Simulation summary

compound	system	method	remark	vertical level above valence band of 4H-SiC (charge -1 to 0) [eV]	relaxation energy after the vertical transition (charge -1 to 0) [eV]	mass-weighted displacement ΔQ between the charge states (0/-1) [amu^½ Å]
O vacancy near the nitrided SiO2/4H-SiC interface (polar faces)	in amorphous SiO2, 4.6 Å from interface 1 (nitrided SiO2 on Si-face 4H-SiC(0001)), site bonded to 2 Si	HSE06	one site in one model; one charge is only metastable; this method missed its lab check; includes rebonding	2.31	1.79	6.8